Simulation summary

With DFT-r2SCAN, we obtain for the H_{i}–F_{O} complex in HZO (HfZrO4) (Pc) (polar orthorhombic phase, Hf and Zr in alternate (001) planes, charge -2, on the O site with 2 Zr at 2.04 to 2.16 Å and 1 Hf at 2.13 Å, atom: F with 1 Hf at 2.18 Å, 2 Zr at 2.24 to 2.33 Å and 5 O at 2.52 to 2.72 Å, part of the defect) a net Bader charge on F in the ground state of -0.82 e.